DFT results

## cubic ordered ZnSe0.25S0.75 (P-43m, No. 215), cobalt incorporated on the zinc sublattice, an ordered alloy
r2SCAN with HSE06 band edges results
remark: this method missed its lab check on levels
zero-phonon line (ZPL) for hole capture at q = -1: 2.53 eV
E_rel (h⁺ capture at q = -1): 0.27 eV
average phonon energy for hole capture in charge state -1: 26 meV
lower bound on the HR factor for hole capture at charge -1: 10.3
classical hole capture barrier (q = -1): 4.83 eV
PL FWHM (300 K, hole capture, initial charge -1): 0.29 eV

## YAG (Y3Al5O12) (Ia-3d), Au on Y's site
HSE06 results
zero-phonon line (ZPL) for hole capture at q = -2: 3.58 eV
E_rel (h⁺ capture at q = -2): 1.25 eV
average phonon energy for hole capture in charge state -2: 54 meV
lower bound on the HR factor for hole capture at charge -2: 23.0
classical hole capture barrier (q = -2): 1.09 eV
peak emission energy Eem for hole capture at charge -2 (if radiative): 2.33 eV